DFT results

Calculations on TeW3 (Pm-3n, #223) with DFT (LDA) yield a polycrystalline Poisson's ratio ν (Hill average) of 0.364, a longitudinal wave velocity of the polycrystalline aggregate of 4.575 km s⁻¹, a polycrystalline transverse sound velocity of 2.113 km s⁻¹ and a θD from elastic constants of 279.2 K. With DFT (r2SCAN), we obtain for chromium disulfide (CrS2) (Pa-3, #205) a net spin moment of 0.68 Bohr magnetons per atom. Calculations on Ti2HfC (P63/mmc) with DFT (r2SCAN) yield a phonon-induced electrical resistivity parallel to the basal plane at 300 K of 33.55 μΩ-cm, a ρc (phonon-limited, 300 K) of 75.45 μΩ-cm, an electron-phonon coupling constant λ of 0.444 and an electronic mean free path at T = 300 K of 4.926 nm. Calculations on As4BGa2In (R3m, #160) with HISS (remark: doubtful) yield a calculated bandgap of 0.40 eV.